{"formula": "α-B", "sg": "R-3m", "case": "-2.4% biaxial strain in the (10-10) plane", "xc": "r2SCAN", "hole conductivity effective mass (directional harmonic mean) [m0]": 0.258, "experiment": "unstrained B (β-rhombohedral, R-3m): hole mass = 1.8 m_e"}